ScTeSe (space group Cmcm), (010) surface, 14.5 Å film by r2SCAN -> surface energy 0.55 J/m²
IrNiCu2(110) surface (space group #99), 5.5 Å thick layer by r2SCAN+rVV10 -> surface energy 2.66 J/m²
Zr3CP (space group Cmcm), (100) surface, 6.9 Å film by vdW-DF3-opt2 (remark: doubtful: it includes the strain energy of another functional's geometry) -> surface energy 2.68 J/m²
Ba2TaN3(001) surface (space group #15), 19.7 Å thick layer by r2SCAN -> surface energy 0.75 J/m²
AuNiSb (space group F-43m), (110) surface, 10.6 Å film by HSE06 (remark: doubtful: it includes the strain energy of another functional's geometry) -> surface energy 0.92 J/m²
Ta2VSi2(100) surface (space group #127), 9.7 Å thick layer by PBEsol -> surface energy 2.86 J/m²
PbSnSe2 (space group P4/nmm), (100) surface, 4.4 Å film by rev-vdW-DF2 (remark: doubtful: it includes the strain energy of another functional's geometry) -> surface energy 0.30 J/m²
Sr2Ni3(110) surface (space group #64), 6.7 Å thick layer by LDA -> surface energy 1.53 J/m²
Hf6PdGa2 (space group P-62m), (10-10) surface, 6.7 Å film by HSE06 (remark: doubtful: it includes the strain energy of another functional's geometry) -> surface energy 2.04 J/m²
SrPt2Si(11-20) surface (space group #180), 4.1 Å thick layer by PET-OMAD-S (machine-learned potential) -> surface energy 1.29 J/m²
TiTa5W6 (space group Immm), (001) surface, 13.6 Å film by r2SCAN+SOC -> surface energy 3.05 J/m²
Ti2IrGe2(100) surface (space group #128), 12.8 Å thick layer by PBEsol -> surface energy 1.73 J/m²
NiSn(11-20) surface (space group #194), 13.7 Å thick layer by HSE06 (remark: doubtful: it includes the strain energy of another functional's geometry) -> surface energy 1.33 J/m²
WPtAu(100) surface (space group #129), 4.2 Å thick layer by HSE06 (remark: doubtful: it includes the strain energy of another functional's geometry) -> surface energy 2.22 J/m²
La2AgCu(010) surface (space group #31), 22.4 Å thick layer by HSE12 (remark: doubtful: it includes the strain energy of another functional's geometry) -> surface energy 0.95 J/m²
WCu4Al3 (space group P4/mmm), (110) surface, 5.8 Å film by PET-OMat-S (machine-learned potential) -> surface energy 1.49 J/m²